DFT results

- YIrIn5 (P4/mmm, no. 123): DFT-r2SCAN electrons per atom (filled shells, In 5p) 2.0, band centre from the Fermi level (filled shells, In 5p) -3.54 eV
- K3Ag3HgCl8 (R-3m, no. 166): r²SCAN+rVV10 electrons per atom (filled shells, Cl 3p) 5.7, band centre from the valence band top (filled shells, Cl 3p) -2.46 eV
- K2BaYF8 (I-4m2, no. 119): DFT-r2SCAN electrons per atom (filled shells, F 2p) 5.6, band centre from the Fermi level (filled shells, F 2p) -1.10 eV
- InSn4S5 (I4/m, no. 87): DFT-r2SCAN electrons per atom (filled shells, In 5s) 1.4, band centre from the Fermi level (filled shells, In 5s) -4.39 eV, electrons per atom (filled shells, In 5p) 1.3, electrons per atom (filled shells, Sn 5s) 1.9, band centre from the Fermi level (filled shells, Sn 5s) -6.21 eV, electrons per atom (filled shells, Sn 5p) 1.6
- OsOF3 (Cmcm): r²SCAN+rVV10 electrons per atom (filled shells, Os 5d) 5.2, band centre from the valence band top (filled shells, Os 5d) -4.76 eV, electrons per atom (filled shells, O 2p) 4.6, band centre from the valence band top (filled shells, O 2p) -5.76 eV, electrons per atom (filled shells, F 2p) 5.5, band centre from the valence band top (filled shells, F 2p) -4.70 eV
- SrInAl (C2/m): DFT-r2SCAN electrons per atom (filled shells, In 5s) 1.2, band centre from the Fermi level (filled shells, In 5s) -6.05 eV, electrons per atom (filled shells, In 5p) 2.5, band centre from the Fermi level (filled shells, In 5p) -2.55 eV, electrons per atom (filled shells, Al 3p) 2.5, band centre from the Fermi level (filled shells, Al 3p) -2.58 eV
- La2IrPd3Sn4 (P-4m2): DFT-r2SCAN electrons per atom (filled shells, La 5d) 2.0, band centre from the Fermi level (filled shells, La 5d) -2.30 eV, electrons per atom (filled shells, La 4f) 0.2, band centre from the Fermi level (filled shells, La 4f) -1.75 eV, electrons per atom (filled shells, Ir 5d) 8.2, band centre from the Fermi level (filled shells, Ir 5d) -2.49 eV
- CsEuSiS4 (P212121, no. 19): r²SCAN+rVV10 electrons per atom (filled shells, S 3p) 4.7, band centre from the valence band top (filled shells, S 3p) -1.80 eV
- La4PdGe3 (Pmm2, no. 25): DFT-r2SCAN electrons per atom (filled shells, La 5d) 2.1, band centre from the Fermi level (filled shells, La 5d) -1.80 eV, electrons per atom (filled shells, La 4f) 0.1, band centre from the Fermi level (filled shells, La 4f) -1.51 eV, electrons per atom (filled shells, Pd 4d) 9.2, band centre from the Fermi level (filled shells, Pd 4d) -3.20 eV
- LiAg3TiSe4 (P-43m): r²SCAN+rVV10 electrons per atom (filled shells, Ag 4d) 9.8, band centre from the valence band top (filled shells, Ag 4d) -3.94 eV, electrons per atom (filled shells, Ti 3d) 2.8, band centre from the valence band top (filled shells, Ti 3d) -2.41 eV, electrons per atom (filled shells, Se 4p) 4.8, band centre from the valence band top (filled shells, Se 4p) -2.97 eV
- C2H2Cl2Cu2N3 (Pnna, no. 52): r²SCAN+rVV10 electrons per atom (filled shells, H 1s) 0.7, band centre from the valence band top (filled shells, H 1s) -8.01 eV, electrons per atom (filled shells, Cl 3p) 5.6, band centre from the valence band top (filled shells, Cl 3p) -3.64 eV
- Ca2RhPt3Sn4 (P-4m2, no. 115): DFT-r2SCAN electrons per atom (filled shells, Rh 4d) 8.5, band centre from the Fermi level (filled shells, Rh 4d) -2.46 eV, electrons per atom (filled shells, Pt 5d) 9.1, band centre from the Fermi level (filled shells, Pt 5d) -3.72 eV, electrons per atom (filled shells, Sn 5s) 1.5, band centre from the Fermi level (filled shells, Sn 5s) -8.00 eV
- Zn3B7O13Cl boracite: DFT-r2SCAN electrons per atom (filled shells, Zn 3d) 10, band centre from the valence band top (filled shells, Zn 3d) -4.23 eV, electrons per atom (filled shells, B 2p) 1.1, band centre from the valence band top (filled shells, B 2p) -5.58 eV, electrons per atom (filled shells, O 2p) 5.0, band centre from the valence band top (filled shells, O 2p) -3.37 eV
- FeP2TeO8 (P-1): r²SCAN+U electrons per atom (filled shells, Fe 3d) 6.2, band centre from the valence band top (filled shells, Fe 3d) -3.15 eV, electrons per atom (filled shells, P 3p) 1.0, band centre from the valence band top (filled shells, P 3p) -6.85 eV, electrons per atom (filled shells, Te 5s) 1.6, band centre from the valence band top (filled shells, Te 5s) -10.27 eV
- Zr7Ir2Te2 (Imm2, no. 44): DFT-r2SCAN electrons per atom (filled shells, Te 5p) 4.4, band centre from the Fermi level (filled shells, Te 5p) -4.70 eV
- RbGdW2O8 (C2/c, no. 15): DFT-r2SCAN electrons per atom (filled shells, Rb 4p) 6.0, band centre from the valence band top (filled shells, Rb 4p) -8.07 eV, electrons per atom (filled shells, Gd 5d) 1.1, band centre from the valence band top (filled shells, Gd 5d) -2.57 eV, electrons per atom (filled shells, Gd 4f) 7.1, band centre from the valence band top (filled shells, Gd 4f) -1.99 eV